DFT results

NbSb₂ (001)/AlGaN₂ (100) [wurtzite (11-20)] interface
functional: r2SCAN+rVV10
remark: this method failed a lab check: work of separation
work of separation W_sep: 2.10 J/m²

CuSe₂ (010)/WSe₂ (0001) interface
functional: r2SCAN+rVV10
remark: this method failed a lab check: work of separation
work of separation W_sep: 0.291 J/m²

Co₂FeAl (100)/CaCl₂ (010) interface
functional: r2SCAN+rVV10
remark: this method failed a lab check: work of separation
work of separation W_sep: 0.860 J/m²

Fm-3m Cu(110) on P42/nmc HfO2(100), fit 2
functional: r2SCAN+rVV10
remark: this method failed a lab check: work of separation
work of separation W_sep: 1.87 J/m²

CaS (100)/RbTmS₂ (0001) interface
functional: r2SCAN+rVV10
work of separation W_sep: 0.153 J/m²
shortest film–substrate distance: 3.62 angstrom
interface dipole: 0.410 eV

PbS (100)/AlInAs₂ (001) [zincblende (100)] interface
functional: r2SCAN+rVV10
work of separation W_sep: 0.776 J/m²
shortest film–substrate distance: 2.78 angstrom
interface dipole: -0.482 eV

YP (100)/BaSnO₃ (100) interface
functional: r2SCAN+rVV10
remark: this method failed a lab check: work of separation
work of separation W_sep: 2.23 J/m²

TaN (11-20) (P-6m2)/TaO₂ (100) interface
functional: r2SCAN+rVV10
work of separation W_sep: 4.98 J/m²
shortest film–substrate distance: 2.11 angstrom
ΔΦ (TaN relative to TaO₂): 0.293 eV